Simulation summary

We ran GGA-PBEsol on AuBaPt2(10-17) (space group R-3m) and found that its work function φ is 2.63 eV.

We ran r²SCAN on Co3Fe8Ni(0001) (space group P-3m1) and found that its work function φ is 4.00 eV.